{"compound": "TlGeI3", "space_group": "R3m", "system": "+0.8% uniaxial strain along [0001]", "method": "r2SCAN meta-GGA", "hole mass (harmonic mean over directions) [m_e]": 0.207, "energy relative to the unstrained cell [meV/atom]": 0.022, "uniaxial stress, positive in tension [GPa]": 0.065}
{"compound": "Zn2MgWO6", "space_group": "I4/m", "method": "DFT (PBE)", "remark": "doubtful", "hole mass (harmonic mean over directions) [m_e]": 5.234}
{"compound": "rock-salt KF", "system": "+1% uniaxial strain along [001]", "method": "revPBE+D3(BJ)", "remark": "doubtful", "hole mass (harmonic mean over directions) [m_e]": 2.926}
{"compound": "ordered Ge1.5Si1.5N4", "space_group": "Cc", "system": "-0.75% biaxial strain in the (001) plane", "method": "DFT (PBE)", "remark": "doubtful", "hole mass (harmonic mean over directions) [m_e]": 1.565}
{"compound": "ordered Ge0.5Si0.5O2", "space_group": "P2_1/c", "system": "-1% uniaxial strain along [001]", "method": "DFT (PBEsol)", "hole mass (harmonic mean over directions) [m_e]": 1.284, "energy relative to the unstrained cell [meV/atom]": 0.790, "uniaxial stress, positive in tension [GPa]": -2.894}
{"compound": "Na8SeS3", "space_group": "Pm-3m", "method": "DFT (PBE)", "remark": "doubtful", "hole mass (harmonic mean over directions) [m_e]": 0.929}
{"compound": "ordered InSe0.5S0.5", "space_group": "Pmn2_1", "system": "+1.6% biaxial strain in the (001) plane, other dimensions held", "method": "DFT (PBE)", "hole mass (harmonic mean over directions) [m_e]": 0.736, "energy relative to the unstrained cell [meV/atom]": 1.608, "mean in-plane stress, positive in tension [GPa]": 0.598}
{"compound": "AlNbO4", "space_group": "Imm2", "method": "DFT-LDA", "remark": "doubtful", "hole mass (harmonic mean over directions) [m_e]": 1.642}
{"compound": "ScTaO4", "space_group": "P-4m2", "method": "r2SCAN meta-GGA", "hole mass (harmonic mean over directions) [m_e]": 1.237}
{"compound": "MnBi2S4", "space_group": "R-3m", "method": "optB88-vdW", "hole mass (harmonic mean over directions) [m_e]": 0.446, "largest spin moment on one atom [μB]": 4.405}
{"compound": "Sc5InN6", "space_group": "P2/m", "method": "r2SCAN meta-GGA", "hole mass (harmonic mean over directions) [m_e]": 0.473}
{"compound": "Li2TaNbO6", "space_group": "R-3", "method": "DFT (PBEsol)", "hole mass (harmonic mean over directions) [m_e]": 1.706, "shear modulus (Hill average) [GPa]": 99.40, "Young's modulus (Hill average) [GPa]": 243.9, "elastic constant C11 [GPa]": 270.3, "elastic constant C12 [GPa]": 51.66}
{"compound": "InGaAl4P6", "space_group": "C222", "system": "-0.75% uniaxial strain along [010]", "method": "DFT (PBEsol)", "hole mass (harmonic mean over directions) [m_e]": 0.301, "energy relative to the unstrained cell [meV/atom]": 0.296, "uniaxial stress, positive in tension [GPa]": -0.568}
{"compound": "TlGaS2", "space_group": "P-6m2", "method": "PBE+D3(BJ)", "hole mass (harmonic mean over directions) [m_e]": 0.148}
{"compound": "LiBiO3", "space_group": "R-3c", "method": "DFT (PBEsol)", "remark": "doubtful", "hole mass (harmonic mean over directions) [m_e]": 2.894}
{"compound": "Mg2Cd2P2BrCl", "space_group": "C2", "method": "GLLB-SC", "hole mass (harmonic mean over directions) [m_e]": 1.196}
{"compound": "Y2TaAsO8", "space_group": "Cm", "system": "-3% biaxial strain in the (100) plane, other dimensions held", "method": "r2SCAN meta-GGA", "remark": "doubtful", "hole mass (harmonic mean over directions) [m_e]": 4.345}
{"compound": "NaReO4", "space_group": "I41/a", "method": "DFT (PBE)", "remark": "doubtful", "hole mass (harmonic mean over directions) [m_e]": 4.083}
{"compound": "ordered WSe1.25Te0.75", "space_group": "P3m1", "system": "-3.6% biaxial strain in the (0001) plane", "method": "DFT-LDA", "hole mass (harmonic mean over directions) [m_e]": 0.964}
{"compound": "BaPbN2C2S2Cl2", "space_group": "Pm", "system": "-0.8% uniaxial strain along [010]", "method": "DFT-LDA", "remark": "doubtful", "hole mass (harmonic mean over directions) [m_e]": 0.933}
{"compound": "SbNbC2", "system": "2D form, -2.4% uniaxial strain in its plane, at right angles to a shortest lattice vector", "method": "DFT (PBE)", "hole mass (harmonic mean over directions) [m_e]": 0.589}
{"compound": "MgInAlO4", "space_group": "R3m", "method": "PBE+D3(BJ)", "hole mass (harmonic mean over directions) [m_e]": 2.696}
{"compound": "ordered AlIn0.5Ga0.5O3", "space_group": "R3", "system": "on the lattice of Sc2InGaO6", "method": "DFT (PBEsol)", "remark": "doubtful", "hole mass (harmonic mean over directions) [m_e]": 4.308}
{"compound": "BaPb2Sn3O9", "space_group": "P4/mmm", "system": "+2% biaxial strain in the (001) plane", "method": "DFT (PBE)", "remark": "doubtful", "hole mass (harmonic mean over directions) [m_e]": 1.661, "energy relative to the unstrained cell [meV/atom]": 9.010}